DFT results

compound	space group	case	theory	remark	mean atomic volume [A^3/atom]
W3Co	Pm-3n, #223	-	LDA	doubtful	14.1
Al4P3Sb	Amm2, #38	+1% uniaxial strain along [100]	r2SCAN	-	22.7